Relaxed structures from a DFT study of these cases:
- solid Pb(C13H22NS2)2 (C13H22NS2 has SMILES S=C([S-])N(C1CCCCC1)C1CCCCC1); molecular crystal
- gaseous Pb(C13H22NS2)2 (C13H22NS2 has SMILES S=C([S-])N(C1CCCCC1)C1CCCCC1)

They can include metastable forms, forms that only their symmetry keeps from distorting, and reference structures, such as a clean host or a free molecule. Many lattices were held, and may come from another functional.

The crystal (Pb(C13H22NS2)2), relaxed in rev-vdW-DF2 with the lattice free:
{"group": "P2_1/c", "cell": {"a": 14.9, "b": 9.929, "c": 20.844, "beta": 113.11}, "sites": [["C", "4e", 0.06, 0.1914, 0.6526], ["C", "4e", 0.0654, 0.2218, 0.7262], ["C", "4e", 0.0696, 0.5611, 0.5854], ["C", "4e", 0.0868, 0.0941, 0.771], ["C", "4e", 0.1198, 0.106, 0.4387], ["C", "4e", 0.1252, 0.5527, 0.6646], ["C", "4e", 0.1273, 0.6399, 0.5512], ["C", "4e", 0.1522, 0.6927, 0.6977], ["C", "4e", 0.1533, 0.1223, 0.6547], ["C", "4e", 0.1546, 0.7197, 0.0833], ["C", "4e", 0.1703, 0.5061, 0.1989], ["C", "4e", 0.174, 0.2253, 0.4841], ["C", "4e", 0.1758, 0.049, 0.3968], ["C", "4e", 0.18, 0.0245, 0.7734], ["C", "4e", 0.2101, 0.7308, 0.1625], ["C", "4e", 0.2718, 0.7045, 0.4367], ["C", "4e", 0.279, 0.188, 0.5316], ["C", "4e", 0.2793, 0.0104, 0.4469], ["C", "4e", 0.3063, 0.561, 0.4618], ["C", "4e", 0.3351, 0.1319, 0.4895], ["C", "4e", 0.3405, 0.5634, 0.2104], ["C", "4e", 0.3606, 0.7081, 0.9453], ["C", "4e", 0.3611, 0.5308, 0.8632], ["C", "4e", 0.382, 0.5609, 0.5373], ["C", "4e", 0.432, 0.7024, 0.0216], ["C", "4e", 0.4677, 0.6551, 0.5469], ["H", "4e", 0.002, 0.11, 0.9266], ["H", "4e", 0.0034, 0.7311, 0.2768], ["H", "4e", 0.0034, 0.6255, 0.8749], ["H", "4e", 0.0243, 0.0237, 0.7493], ["H", "4e", 0.0461, 0.1373, 0.4027], ["H", "4e", 0.0476, 0.2149, 0.1219], ["H", "4e", 0.0541, 0.041, 0.063], ["H", "4e", 0.0815, 0.001, 0.1887], ["H", "4e", 0.0843, 0.7464, 0.6916], ["H", "4e", 0.0859, 0.6481, 0.4943], ["H", "4e", 0.0878, 0.6583, 0.0709], ["H", "4e", 0.094, 0.1186, 0.8246], ["H", "4e", 0.1023, 0.5648, 0.1746], ["H", "4e", 0.1095, 0.026, 0.4724], ["H", "4e", 0.1245, 0.2045, 0.2512], ["H", "4e", 0.1341, 0.2373, 0.0155], ["H", "4e", 0.1384, 0.5402, 0.8663], ["H", "4e", 0.146, 0.0956, 0.6015], ["H", "4e", 0.1755, 0.191, 0.9495], ["H", "4e", 0.1795, 0.125, 0.3594], ["H", "4e", 0.1924, 0.5704, 0.3031], ["H", "4e", 0.1925, 0.0075, 0.1769], ["H", "4e", 0.1948, 0.5837, 0.5587], ["H", "4e", 0.197, 0.684, 0.7541], ["H", "4e", 0.2013, 0.6665, 0.0614], ["H", "4e", 0.2161, 0.1911, 0.6768], ["H", "4e", 0.2201, 0.7046, 0.3815], ["H", "4e", 0.2323, 0.7457, 0.4675], ["H", "4e", 0.2429, 0.002, 0.9571], ["H", "4e", 0.2439, 0.0896, 0.7999], ["H", "4e", 0.2703, 0.5588, 0.9854], ["H", "4e", 0.2761, 0.7088, 0.6718], ["H", "4e", 0.2787, 0.1114, 0.5701], ["H", "4e", 0.3178, 0.2239, 0.0623], ["H", "4e", 0.3385, 0.5157, 0.4272], ["H", "4e", 0.3433, 0.2099, 0.4545], ["H", "4e", 0.3469, 0.5948, 0.5725], ["H", "4e", 0.3966, 0.6593, 0.0546], ["H", "4e", 0.398, 0.7427, 0.4153], ["H", "4e", 0.4086, 0.1005, 0.5257], ["H", "4e", 0.4087, 0.0425, 0.0536], ["H", "4e", 0.481, 0.1576, 0.898], ["H", "4e", 0.491, 0.1161, 0.9833], ["H", "4e", 0.4939, 0.6362, 0.0271], ["N", "4e", 0.2463, 0.598, 0.1943], ["N", "4e", 0.3336, 0.5721, 0.9146], ["Pb", "4e", 0.4241, 0.0322, 0.2328], ["S", "4e", 0.3348, 0.126, 0.3259], ["S", "4e", 0.3905, 0.0828, 0.753], ["S", "4e", 0.4147, 0.6706, 0.1862], ["S", "4e", 0.4269, 0.6413, 0.8327]]}

A free molecule (26 C, 44 H, 2 N, 1 Pb and 4 S atoms), relaxed in rev-vdW-DF2:
77
pbc="F F F"
H 6.062 1.098 -4.957
H 4.923 -0.246 -4.758
H 1.344 6.03 -2.555
H -0.204 6.648 -1.954
H 0.656 -3.211 5.827
H 2.312 -3.677 5.403
H -6.056 -1.35 2.904
H -6.238 -1.347 4.668
H 4.152 1.272 -6.583
H 4.186 2.652 -5.474
H 5.033 2.295 -3.03
H 5.559 0.679 -2.529
H -0.631 4.502 -0.758
H 0.918 5.187 -0.242
H -0.415 5.815 -4.316
H -1.432 4.878 -3.21
H 2.211 -2.275 3.342
H 1.849 -1.288 4.767
H 0.669 -5.457 4.732
H 1.5 -4.783 3.32
H -3.863 -0.647 4.943
H -4.719 0.505 3.904
H -5.856 -3.674 3.796
H -4.55 -3.165 4.878
H 1.851 1.809 -5.698
H 2.366 0.175 -5.238
H 3.239 -0.194 -2.736
H 3.252 1.213 -1.658
H 2.153 3.659 -1.75
H 1.085 2.707 -0.695
H -0.233 3.334 -4.747
H 1.325 4.057 -4.29
H -0.582 -1.445 4.32
H 0.244 -0.833 2.869
H -1.317 -4.045 4.304
H -0.932 -4.977 2.84
H -3.772 -0.558 1.863
H -2.457 -0.093 2.958
H -3.589 -4.259 2.855
H -4.47 -3.141 1.796
H 2.641 2.682 -3.534
H -0.639 2.601 -2.44
H 0.298 -3.081 1.882
H -2.414 -2.364 3.904
S -1.306 0.434 -2.296
S 0.919 -1.14 -3.479
S -3.172 -2.035 -0.207
S -0.266 -2.65 -0.276
C 0.291 0.379 -2.999
C -1.732 -2.411 0.641
N 0.993 1.53 -3.13
N -1.689 -2.512 1.991
C 5.037 0.847 -4.638
C 0.319 5.729 -2.266
C 1.336 -3.397 4.974
C -5.516 -1.522 3.854
C 4.013 1.56 -5.528
C 4.833 1.214 -3.164
C 0.393 4.738 -1.101
C -0.382 5.103 -3.475
C 1.468 -2.115 4.145
C 0.78 -4.543 4.125
C -4.35 -0.533 3.954
C -5.014 -2.969 3.892
C 2.578 1.245 -5.09
C 3.407 0.892 -2.702
C 1.094 3.44 -1.519
C 0.314 3.81 -3.916
C 0.127 -1.719 3.516
C -0.569 -4.169 3.498
C -3.321 -0.77 2.843
C -3.989 -3.233 2.782
C 2.397 1.609 -3.61
C 0.396 2.828 -2.74
C -0.431 -2.878 2.682
C -2.835 -2.226 2.893
Pb -1.578 -2.224 -2.581

A free molecule (26 C, 44 H, 2 N, 1 Pb and 4 S atoms), relaxed in rev-vdW-DF2:
77
pbc="F F F"
H 5.089 4.682 -0.673
H 5.433 2.943 -0.669
H -1.575 3.771 -3.47
H -2.941 2.856 -4.129
H -4.987 -3.025 2.849
H -5.632 -4.555 2.232
H 1.374 1.112 3.203
H 0.161 2.035 4.11
H 5.284 3.788 -3.014
H 3.663 4.426 -2.7
H 2.668 4.236 -0.293
H 3.632 3.467 0.979
H -2.4 0.921 -2.652
H -2.619 2.384 -1.677
H -0.949 2.747 -5.658
H -1.391 1.141 -5.057
H -3.419 -5.656 2.559
H -3.977 -4.947 4.083
H -5.012 -3.004 0.351
H -4.044 -4.486 0.31
H -0.918 -0.082 4.872
H 0.792 -0.064 5.335
H -0.441 1.898 1.673
H -1.657 1.099 2.682
H 3.495 2.231 -3.874
H 4.492 1.457 -2.628
H 3.466 1.261 -0.16
H 1.84 1.919 0.102
H -0.164 2.703 -1.522
H -0.585 1.068 -0.964
H 1.075 1.432 -4.921
H 0.868 2.93 -3.987
H -2.523 -2.974 3.759
H -1.54 -4.451 3.656
H -3.155 -1.767 1.435
H -2.562 -2.529 -0.061
H 1.384 -1.507 3.403
H 0.117 -2.294 4.362
H -1.121 -0.347 0.721
H 0.607 -0.281 1.109
H 1.824 2.849 -2.174
H -0.059 0.122 -3.172
H -1.667 -4.437 1.197
H -1.613 -1.404 2.869
S 0.972 -1.763 -2.39
S 3.718 -0.864 -1.687
S 0.271 -4.553 -0.077
S 2.013 -2.456 1.097
C 2.122 -0.469 -2.167
C 0.462 -3.227 1.003
N 1.717 0.81 -2.359
N -0.573 -2.776 1.752
C 4.666 3.696 -0.927
C -1.927 2.749 -3.712
C -4.717 -3.945 2.295
C 0.324 1.098 3.552
C 4.367 3.616 -2.427
C 3.404 3.43 -0.099
C -1.964 1.913 -2.429
C -0.989 2.125 -4.749
C -3.629 -4.697 3.067
C -4.232 -3.565 0.892
C 0.113 -0.112 4.468
C -0.607 1.032 2.337
C 3.76 2.259 -2.803
C 2.783 2.073 -0.451
C -0.558 1.722 -1.85
C 0.425 1.936 -4.185
C -2.334 -3.878 3.149
C -2.942 -2.74 0.953
C 0.331 -1.428 3.713
C -0.401 -0.268 1.553
C 2.502 2.006 -1.96
C 0.37 1.1 -2.9
C -1.865 -3.499 1.739
C -0.583 -1.479 2.48
Pb 2.689 -3.517 -1.273
